With r²SCAN, we obtain for monoclinic Ti₄MoWAl₆ in C2/m, #12 an atomic volume of 15.6 Å^3/atom.